Calculated properties

1. vapor-phase elimination of atomic Cl from LaCl$_3$(AsH$_3$) to give LaCl$_2$(AsH$_3$): PBE0-D3(BJ)//ωB97X-D3(BJ) (remark: not checked against measurements) bond dissociation energy (BDE) at 0 K 5.41 eV
2. Si$_3$N$_4$ (amorphous, surface NH$_2$: 4.3 nm⁻², surface NH: 4.3 nm⁻²), etch step (*N)3Si(NH2) + HF(g) → (*N)2SiF(NH2) + *NH (HF breaking the Si-N back bond, with a neighbouring group of the surface as the proton's relay), Si site, reactant r(Si-N) = 1.72, 1.75, 1.77, 1.77 Å, rupture of the 1.77 Å bond, A$_{cell}$ = 1.16 nm²: r²SCAN+rVV10 (remark: one patch of a glass that a learned potential made; one site of one small amorphous model; the saddle covers only a later part of the step; the surface is metastable, as it has a lower form) Si-F distance at the transition state (a bond that the reaction forms) 1.61 Å, N-H distance at the transition state (a bond that the reaction forms, shorter of two) 1.02 Å, N-H distance at the transition state (a bond that the reaction forms, longer of two) 1.43 Å, fluorine–hydrogen separation in the transition state for the bond that breaks 3.85 Å, nitrogen–hydrogen separation in the transition state for the bond that breaks 1.27 Å, silicon–nitrogen separation in the transition state for the bond that breaks 2.92 Å
3. gas-phase abstraction Ir(EtCp)(chd) + H → Ir(cyclo[C(CHCH3)CHCHCHCH])(chd) + H2, chd: 1,3-cyclohexadiene: transition-state theory with Eckart tunneling on ωB97M-V//ωB97X-D3(BJ) (remark: not checked against measurements) log10 of the high-pressure-limit rate constant (cm³ molecule⁻¹ s⁻¹) at 100 °C -14.1, log10 of the high-pressure-limit rate constant (cm³ molecule⁻¹ s⁻¹) at 200 °C -13.5, log10 of the high-pressure-limit rate constant (cm³ molecule⁻¹ s⁻¹) at 300 °C -13.0, log10 of the high-pressure-limit rate constant (cm³ molecule⁻¹ s⁻¹) at 400 °C -12.6
4. unsupported (001) thin film of β-phase (C2/m) Ga$_2$O$_3$ with a thickness of 6 cation layers, orientation referred to a 12.2 Å × 3.0 Å × 5.8 Å cell, 2×1 periodic cell, after adsorption of 4 H$_2$O per 37 Å² on each face: one-shot HSE06 on r²SCAN+rVV10 orbitals and geometries (remark: not checked against measurements; some molecules are loosely bound and turn easily; sensitive to the arrangement of H) ionisation energy minus that of the adsorbate-free film (taken from the bulk valence band edge, mean of both sides) -2.34 eV
5. a shorted capacitor of tetragonal (P4mm) PbTiO3 (001) between SrO-ended SrRuO3(001) electrodes, 17 cation planes thick, ending in TiO2, cubic perovskite SrRuO3 strained to fit the film, abrupt single-domain model, with Al in place of all the outermost cations at its top interface, polarized toward the top interface, reached by spontaneous reversal from the opposite polarity: spin-polarized r²SCAN+rVV10 on geometries relaxed without spin (remark: the same calculation in HSE06 missed its lab check; sensitive to spin; carriers spilled into the film in r2SCAN+rVV10, so barriers and fields reflect a pinned band edge, not the interface) φ$_{Bn}$ at the interface where P points from the electrode into the film 1.97 eV, electron SBH at the interface on the head side of the polarization vector 1.01 eV, Φ$_p$ (P pointing away from the interface) 0.03 eV, hole barrier height for polarization directed toward the interface 0.99 eV
6. wurtzite aluminium nitride (No. 186), Si–N complex ($\mathrm{Si_{Al}}$–$\mathrm{N_{i}}$), charge 0, atom: Si with 4 N at 1.65 to 1.77 Å, part of the defect: PBEsol ΔSCF on r²SCAN geometries (remark: such values missed their lab check; the frozen core may make Si's shifts 10 to 20% too large) Si 2p core-level shift with respect to Si_Al in the +1 charge state -1.17 eV
7. amorphous 2:2:1 indium-gallium-zinc oxide, O atom (bonded to 2 Ga and 1 Zn at 1.81 to 1.99 Å), melt-quench model no. 8, without defects: r2SCAN meta-GGA (remark: such values missed their lab check; a learned potential made the glass) ¹⁷O QCC (C_Q) 5.02 MHz, quadrupolar asymmetry 0.22
8. Gd-doped zinc-blende Ga$_{0.75}$Sc$_{0.25}$N (8.33% of cations replaced), cell and ions relaxed to zero stress, single Ga$_{32}$Sc$_{12}$Gd$_4$N$_{48}$ SQS cell: DFT (PBEsol) (remark: not checked against measurements) unit-cell parameter a 4.650 Å
9. the reaction Al(CH3)(Cp)* → Al(Cp)* + CH3* on Al/Ni-terminated NiAl(110): optB88-vdW//rev-vdW-DF2 (remark: the same calculation in rev-vdW-DF2 missed its lab check) activation energy from the adsorbed reactant 0.34 eV
10. Ga-Zn-O in the amorphous phase (Ga:Zn at. ratio 5:1), O atom (bonded to 3 Ga at 1.85 to 1.88 Å), melt-quench model no. 2, without defects: r2SCAN meta-GGA (remark: such values missed their lab check; a learned potential made the glass) ¹⁷O QCC (C_Q) 5.94 MHz, quadrupolar asymmetry 0.50
11. wz-AlN with a cation-site In concentration of 8.33%, (0001) thin film under 0% biaxial strain, one quasirandom Al$_{44}$In$_4$N$_{48}$ supercell, monodomain state: r2SCAN meta-GGA (remark: the same calculation in r2SCAN+rVV10 missed its lab check) effective thin-film piezoelectric coefficient d$_{33}$,f (substrate-clamped, along the surface normal) 3.76 pm/V
12. addition WOF$_4$(g) + SiH$_4$(g) → W(SiH$_3$)(OH)F$_4$(g): ωB97X-D3(BJ) W Hirshfeld charge (first reactant) 1.01 e, reacting H-Si bond distance in reactant 2 1.48 Å, Mayer bond order of the reacting H-Si bond in the second reactant 0.96
13. dissociative electron capture by gaseous ZnHBr to give ZnBr + H⁻: CCSD(T)//ωB97X-D3(BJ) (remark: not checked against measurements) 0 K thermochemical threshold energy 2.65 eV
14. VN (vanadium mononitride) (No. 187), interstitial Ru atom ($\mathrm{Ru_{i}}$): optB86b-vdW on r²SCAN geometries (remark: not checked against measurements; it pushes an atom of V off its site) heat of solution of Ru from bulk ruthenium 11.91 eV
15. Si–O bond cleavage in SiF$_3$-OSi(OH)$_3$ (SiO$_2$ cluster model) by HF with H$_3$PO$_4$ in aqueous solution, associative reaction path, 1 M etchant as a preformed complex, 3 added explicit waters: ωB97M-V/SMD//B3LYP-D4 (remark: this method missed its lab check; in ωB97M-V/SMD it lies below a neighboring minimum, so is no barrier from that side) G$_{rel}$ of the 3rd TS (H transfer, T = 25 °C, zero at separated reactants) 8.1 kJ/mol, fourth transition-state free energy with respect to infinitely separated reactants (hydrogen transfer, 25 °C) 22.1 kJ/mol
16. defect complex V_O + 2 H near the heterointerface of an amorphous HfO$_2$ film on amorphous InGaZn$_4$O$_7$, in the amorphous InGaZn$_4$O$_7$, 0.9 Å away from interface 2: r2SCAN meta-GGA (remark: one site in one model; includes a wider rearrangement of the stack; not checked against measurements) binding energy against dissociation into 2 free H atoms (positive = bound), at E$_F$ = E$_V$ + E$_g$/2 of amorphous InGaZn$_4$O$_7$ 7.90 eV, total binding energy with respect to 2 isolated H atoms (positive = stable), Fermi level at the a-InGaZn$_4$O$_7$ conduction band edge 6.80 eV